Computed values

the gas-phase reaction GeF4 + NH3 → GeF3(NH2) + HF was studied in ωB97M-V//PBE0-D3(BJ) (remark: not checked against measurements), where its ΔH_rxn at 298 K equals 18.4 kJ mol⁻¹, its Gibbs energy change on reaction at 298 K and 1 bar equals 13 kJ mol⁻¹, its Gibbs energy change on reaction at 500 K and 1 bar equals 9 kJ mol⁻¹ and its Gibbs energy change on reaction at 700 K and 1 bar equals 5 kJ mol⁻¹. Within PBEsol + Boltzmann transport, bcc Mo(100) under a thin melt-quenched SiO2 layer deposited with about 4 extra O atoms per nm² (layer of 43 atoms per nm², mean of 2 samples, 159 Å² surface cell) (remark: the same calculation in r2SCAN missed its lab check; a learned potential made the layer; the bare face reconstructs in this cell) is found to have a diffusivity of surface scattering, 1 - p (0 if perfectly specular) of 0.787 and an excess resistivity × film thickness per surface, thick-film limit of 9.64 μΩ cm nm. zinc blende AlN with Zn on 8.33% of the cation sites and Si on 8.33% of the cation sites (stress-free, one quasi-random Al40Zn4Si4N48 cell) was studied in r2SCAN+rVV10 (remark: the same calculation in HSE06 missed its lab check), where its theoretical bandgap (counting any defect levels) equals 2.7 eV. Within optB88-vdW//rev-vdW-DF2, the reaction Al(CH3CH(CH2)CH3)(Cp)* → Al(Cp)* + CH3CH(CH2)CH3* on Al-terminated θ-CuAl2(001) (remark: this method puts whole depositions too far uphill; a bond is so stretched that an adsorbate may be little more than its pieces) is found to have a surface reaction energy ΔE, each adsorbate in its own cell of 0.05 eV. Within transition-state theory on HSE06-D3(BJ)//r2SCAN+rVV10, the reaction H2 → H* + H* on amorphous WO3, OH coverage 4.1 nm⁻² (native WOx model) (1.46 nm² cell, gas at 10 Pa) (remark: r2SCAN+rVV10 missed its lab check on barriers; one patch of a glass that a learned potential made; the product can fall back, so it assumes a further step that takes 1 s; with estimated vibrations) is found to have a log10 of net reaction events per site per second at 150 °C, disregarding competing reactions of -21.8, a log10 of net reaction events per site per second at 250 °C, disregarding competing reactions of -19.6, a log10 of net reaction events per site per second at 350 °C, disregarding competing reactions of -18.1 and a log10 of net reaction events per site per second at 450 °C, disregarding competing reactions of -17.0. gaseous MoCl(CO)3 (name: tricarbonylchloromolybdenum) was studied in binary-encounter-Bethe (BEB) theory on Hartree-Fock orbitals with an ωB97M-V threshold (remark: not checked against measurements; Hartree-Fock's electronic state may differ from DFT's), where its ⟨σ_ion v⟩ for Maxwellian electrons at kT_e = 2 eV equals 3.7e-16 m³/s, its ⟨σ_ion v⟩ for Maxwellian electrons at kT_e = 3 eV equals 2.8e-15 m³/s, its ⟨σ_ion v⟩ for Maxwellian electrons at kT_e = 5 eV equals 1.8e-14 m³/s and its ⟨σ_ion v⟩ for Maxwellian electrons at kT_e = 10 eV equals 9.4e-14 m³/s. Within r2SCAN, cleavage on the (111) plane of TaC (space group Fm-3m) (cut between atomic planes 1.29 Å apart, with C outermost on one side and Ta on the other) is found to have an energy per unit area to pull the two half-crystals rigidly apart by 1.05 Å of 5.817 J/m2, an energy per unit area to pull the two half-crystals rigidly apart by 1.4 Å of 7.565 J/m2, an energy per unit area to pull the two half-crystals rigidly apart by 1.9 Å of 8.980 J/m2, an energy per unit area to pull the two half-crystals rigidly apart by 2.6 Å of 9.757 J/m2, an energy per unit area to pull the two half-crystals rigidly apart by 3.6 Å of 10.060 J/m2 and an energy per unit area to pull the two halves far apart without relaxation of 10.189 J/m2. Within binary-encounter-Bethe (BEB) theory on Hartree-Fock orbitals with an ωB97M-V threshold, gaseous AlH2(PH3) (name: dihydrido(phosphine)aluminium) (remark: not checked against measurements) is found to have a total electron-impact ionization cross section at 8 eV of 0.539 Å², a total electron-impact ionization cross section at 10 eV of 1.18 Å², a total electron-impact ionization cross section at 12 eV of 1.89 Å², a total electron-impact ionization cross section at 15 eV of 3.25 Å², a total electron-impact ionization cross section at 20 eV of 5.55 Å² and a total electron-impact ionization cross section at 30 eV of 8.18 Å². SiH3SiH2 adsorbed on Mo(110) precovered with 7.1 F per nm² (1.12 nm² cell) was studied in rev-vdW-DF2 (remark: this method missed its lab check on clean surfaces; the layer rearranges into a higher form than its reference, and a lower one may exist; an adsorbate has partly split), where its formation energy with SiH4(g) and H2(g) as reference states equals -3.05 eV and its change in adsorption energy relative to the clean surface (positive = weaker binding) equals -0.80 eV. P2 adsorbate on RuAl(100), Al-terminated was studied in optB88-vdW//rev-vdW-DF2 (remark: the same calculation in rev-vdW-DF2 missed its lab check), where its formation energy with PH3(g) and H2(g) as reference states equals -1.51 eV. Si substituting for Ni at the coincidence interface of NiAl(110) with bcc Ta(110) (one solute atom per 0.70 nm², matched at 2:3 surface cells, rotated by 0°, Ta strained by 0.1% and 0.1%) was studied in r2SCAN (remark: this method missed its lab check; an idealized interface, with no sites tried inside the Ta; a lower, rearranged form isn't counted; the conductor would break within itself first), where its solute-induced change in the work of separation per solute atom in the Rice-Wang model, solute on the Ta side after fracture (negative = embrittling) equals -0.55 eV and its areal change in interface separation energy caused by the solute, solute left on the Ta surface equals -0.13 J/m2. Within DD-PBE0, interstitial F in amorphous In-Zn-O with an In/Zn atomic ratio of 1/1 (at a site where it rests at charge -1 as a fluoride ion, with F bonded to In at 2.12 Å, Zn at 2.27 Å, Zn at 2.38 Å, Fermi level at the conduction band minimum, against ½F2) (remark: a learned potential made the glass; not checked against measurements; one site in one model) is found to have a charged-state formation energy (q = -1) of -3.24 eV. the gas-phase dissociative ionization e⁻ + SiCpMe2 → SiMe2 + Cp⁺ + 2 e⁻ was studied in PBE0-D3(BJ)//ωB97X-D3(BJ) (remark: not checked against measurements), where its Eth (thermochemical, 0 K) equals 10.40 eV. The reaction SiH3* + H* → SiH2* + H2(g) (elimination from an adsorbed fragment; the group's H leaves with the other site's H) at the two atoms of one dimer (Ge-SiH3 and Ge-H) on 2×1-reconstructed Si(001), otherwise H-terminated (2.36 nm² cell) was studied in RPBE//r2SCAN+rVV10 (remark: not checked against measurements; a spin crossing wasn't calculated; a structure isn't fully relaxed; its electronic state is in doubt; the path's product lies well above the lowest), where its reverse barrier from the adsorbed products equals 0.11 eV. Within harmonic transition-state theory on optB88-vdW//rev-vdW-DF2, cleavage of iodine from surface-bound SiI3CH3, with SiI2CH3 and I both staying adsorbed, on TaSi2(10-12) terminated by silicon (remark: the same calculation in rev-vdW-DF2 missed its lab check on barriers; the surface itself rearranges) is found to have a lg(k_rev/s⁻¹) at 300 °C, site-normalised, unit coverages of -2.5. A defect pair of a boron atom occupying a carbon lattice site and oxygen in an interstitial position (B_C–O_i) in 4H-SiC (4H polytype, charge 0, spin 1/2, on the hexagonal site of C, about Cs symmetry, nucleus: Si with 1 O at 1.85 Å, 3 C at 1.86 to 1.91 Å and 1 B at 2.09 Å, 2.09 Å from the atom with the most spin) was studied in r2SCAN on HSE06 geometries (remark: this charge is never the stable one), where its spin-up minus spin-down electron count in the atom's Voronoi cell equals 0.140 electrons.